First-principles data

Sc₂PCl (space group Fmmm), under an applied pressure of 9 GPa | r2SCAN | largest Cl–ligand distance in the first coordination shell 2.628 Å | relative volume change -11.70 %